Computed values

With PBEsol, we obtain for Ag2HgGeTeS3 (No. 8) a volume of 24.2 A^3/atom.
With HSEsol, we obtain for WPt3Zn2 (No. 123) a volume of 14.2 A^3/atom.